Simulation summary

compound; system; functional; r(O–H) for the most positive H [Å]; zero-point energy (ZPE) [kJ mol⁻¹]; CN_Si
water-solvated [SiF3(OH)(H2O)] complex; TBPY-5 geometry, singlet spin state; B3LYP-D4/C-PCM with no outer waters; 0.974; 127.4; 5